DFT results

[r²SCAN] Sc5Co2Ag (Fmmm): lattice constant a = 10.03 Å, lattice constant b = 10.06 Å, lattice constant c = 12.09 Å
[LDA] MgGa2Se3Te (C2, No. 5): volume = 26 Å³ per atom